1. dissociative electron attachment to gas-phase (LiI)2 yielding LiI⁻ and LiI: ωB97M-V//ωB97X-D3(BJ) (remark: not checked against measurements) thermochemical threshold energy at 0 K 1.30 eV
2. gas-phase electron-impact dissociative ionization e + CF3CF=CH2 → CF3CCH2⁺ + F + 2e, parent molecule: 2,3,3,3-tetrafluoropropene: ωB97M-V//ωB97X-D3(BJ) thermochemical threshold energy at 0 K 14.43 eV
3. gas-phase ion-pair formation e⁻ + RhMeCl2 → RhCl2⁻ + CH3⁺ + e⁻: PBE0-D3(BJ)//ωB97X-D3(BJ) (remark: not checked against measurements; a ground state's spin is unsure) thermochemical threshold energy at 0 K 8.76 eV
4. gas-phase dissociative ionization e⁻ + Ir(CO)(CNMe) → Ir(CO) + CNMe⁺ + 2 e⁻, CNMe: methyl isocyanide: r2SCAN-D4//ωB97X-D3(BJ) (remark: not checked against measurements) thermochemical threshold energy at 0 K 13.57 eV
5. the gas-phase ion-pair formation e⁻ + Sb(CF3)Cl2 → Sb(CF3)Cl⁺ + Cl⁻ + e⁻: ωB97M-V//ωB97X-D3(BJ) (remark: not checked against measurements) thermochemical threshold energy at 0 K 8.49 eV
6. the gas-phase dissociative ionization e⁻ + CoMe(CO)2 → CoMe(CO)⁺ + CO + 2 e⁻: B2GP-PLYP-D3(BJ)//ωB97X-D3(BJ) (remark: not checked against measurements) thermochemical threshold energy at 0 K 9.11 eV
7. the gas-phase dissociative electron attachment e⁻ + SiMe2(NEt2) → SiMe2⁻ + NEt2: ωB97M-V//ωB97X-D3(BJ) (remark: not checked against measurements) thermochemical threshold energy at 0 K 2.41 eV
8. gas-phase DEA reaction Y(SiH3)Cl2 + e⁻ → Y(SiH3)Cl⁻ + Cl: B2GP-PLYP-D3(BJ)//ωB97X-D3(BJ) (remark: not checked against measurements) thermochemical threshold energy at 0 K 3.83 eV
9. O⁻ + PtBr2⁺ ion-pair channel of gas-phase PtOBr2 under electron impact: ωB97M-V//ωB97X-D3(BJ) (remark: not checked against measurements; a ground state's spin is unsure) thermochemical threshold energy at 0 K 11.02 eV
10. gas-phase dissociative electron attachment e⁻ + GeF4(OMe2) → GeF3(OMe2)⁻ (as loosely held pieces) + F: ωB97M-V//ωB97X-D3(BJ) (remark: not checked against measurements) thermochemical threshold energy at 0 K 1.55 eV
11. dissociative (e,2e) ionization of gas-phase Co(CO)2(NO)(PH3) to PH3⁺ and neutral Co(CO)2(NO): r2SCAN-D4//ωB97X-D3(BJ) (remark: not checked against measurements) thermochemical threshold energy at 0 K 11.26 eV
12. gas-phase ion-pair formation e⁻ + PhSH → Ph⁺ + SH⁻ + e⁻, parent molecule: benzenethiol: PBE0-D3(BJ)//ωB97X-D3(BJ) (remark: not checked against measurements) thermochemical threshold energy at 0 K 9.74 eV